Calculations on the band of the Si-O stretch of O bonded to Hf and Si (mixed with the symmetric Hf-O stretch of O bonded to Hf and Si; the higher in wavenumber of 2 such; one mode per cell) at the reacting site after the step O-H* + O-HfCl3* → (O)2HfCl2* + HCl (earlier: HfCl4 binds at O-H and loses Cl as HCl) on amorphous SiO2 with 4.1 OH/nm² (1.5 nm² surface cell) with r2SCAN+rVV10 (remark: one small patch, and a learned potential made the glass; the product may have lower forms) yield a contrib. of named motion to band of 55 %.